Q: What does HSE06 on r²SCAN geometries give for Ti-doped Ge (Fd-3m, 3.4×10²⁰ cm⁻³, 0.781 at.% substitutional Ti) (periodically repeated neutral dopants, lattice constants fixed at the undoped r2SCAN values, no SOC, L-point conduction band edge) (remark: not checked against measurements; the band edge that is followed isn't the host's outermost in this method)?
A: The calculated band gap of the undoped host is 0.736 eV.